Simulation summary

Crystal; System; Functional; Remark; Standard free energy change ΔG° at 25 °C [kJ mol⁻¹]
aqueous conversion of [Co(H2NSO3)(H2O)5]⁺ (octahedral, quartet, ligand bound by 1 amide N) to [Co(H2NSO3)(H2O)4]⁺ (octahedral, quartet, ligand bound by 1 amide N and 1 sulfuryl O); "balanced by liquid water; ligand, in any protonation state: sulfamate"; ωB97M-V/SMD//B3LYP-D4 with no outer waters; not checked against measurements; 10.4
aqueous conversion of [SbF3(OH)]⁻ (seesaw, singlet) to [SbF3(OH)(H2O)]⁻ (square pyramidal, singlet); balanced with H2O(l); ωB97M-V/SMD//B3LYP-D4 with 12 explicit outer waters and a learned potential's vibrations; "not checked against measurements; unsure by about 10 kJ/mol"; 6.0
aqueous conversion of [VO2(C2H4NO2)(H2O)] (distorted trigonal bipyramidal, singlet, ligand bound by 1 amine N and 1 carboxyl O) to [VO2(C2H4NO2)(H2O)2] (octahedral, singlet, ligand bound by 1 amine N and 1 carboxyl O); "balanced by liquid water; ligand, in any protonation state: glycinate"; ωB97M-V/SMD//B3LYP-D4 with no outer waters; not checked against measurements; 13.9
the aqueous conversion of [Fe(NO3)(OH)(H2O)4]⁺ (octahedral, sextet, ligand bound by 1 O) to [Fe(NO3)(OH)(H2O)4]⁺ (pentagonal bipyramidal, sextet, ligand bound by 2 O); ligand, in any protonation state: nitrate; ωB97M-V/SMD//B3LYP-D4 with no outer waters; "not checked against measurements; a structure keeps a stray imaginary mode"; -1.6
transformation of the singlet [GaF3(OH)(H2O)2]⁻ octahedron into the singlet [GaF3(OH)(H2O)]⁻ trigonal bipyramid with water as solvent; balanced with H2O(l); ωB97M-V/SMD//B3LYP-D4 with no outer waters; not checked against measurements; -22.3
the aqueous conversion of [WO(C4H4O6)(OH)2(H2O)] (distorted octahedral, singlet, ligand bound by 1 alcohol O and 1 carboxyl O, protonated at alcohol O and carboxyl O) to [WO(C4H4O6)(OH)2] (octahedral, singlet, ligand bound by 1 alcohol O and 2 carboxyl O, protonated at alcohol O and carboxyl O); "balanced by liquid water; ligand, in any protonation state: L-tartrate"; PBE0-D3(BJ)/SMD//B3LYP-D4 with no outer waters; not checked against measurements; 1.5